Calculated properties

compound	space group	theory	result
hexagonal Cd2 In1 Pd1	P6₃/mmc	r2SCAN meta-GGA	interband ε2 (0.5 eV) 19; interband ε2 (0.75 eV) 8.7; interband ε2 (1 eV) 15; interband ε2 (1.25 eV) 17; interband ε2 (1.5 eV) 25; interband ε2 (2 eV) 29
monoclinic Ni4 Rh2 Zn1	C2/m	r2SCAN meta-GGA	magnetisation 0.61 T; spin polarisation at Fermi level -60 %
orthorhombic Bi2 Cs2 Lu1 Na1	Ibam	r2SCAN+rVV10	field gradient Vzz (Bi) 20.5 ×10²¹ V/m²; field gradient's asymmetry (Bi) 0.11; quadrupole coupling size (Bi) 210 MHz; highest NQR line (Bi) 34.9 MHz
V2Rh3Pt3	Pmmm	r2SCAN meta-GGA	plasma frequency 4.88 eV; rms Fermi velocity 3.66 ×10⁵ m/s; resistivity times mean free path 8.23 ×10⁻¹⁶ Ω m²; lowest plasma frequency 4.76 eV; highest plasma frequency 5.02 eV; resistivity times mean free path along best axis 7.74 ×10⁻¹⁶ Ω m²
rhombohedral Mn1 Pd1 Te2	R3m	r2SCAN+rVV10	electrons per atom (filled shells, Te 5p) 4.4; band centre from the Fermi level (filled shells, Te 5p) -3.05 eV
tetragonal Cu1 Li1 Te1	P4/nmm	r2SCAN meta-GGA	distance to the next valence band 0.00 eV
monoclinic ordered YGa₁.₅Al₀.₅	Cm	r2SCAN meta-GGA	elastic constant (C11) 162 GPa; elastic constant (C12) 50.2 GPa; elastic constant (C13) 21.6 GPa; elastic constant (C22) 162 GPa; elastic constant (C23) 57.4 GPa; elastic constant (C33) 153 GPa
trigonal Au3 Fr1 Se2	P3̄m1	r2SCAN+rVV10	volume 30.0 Å³/atom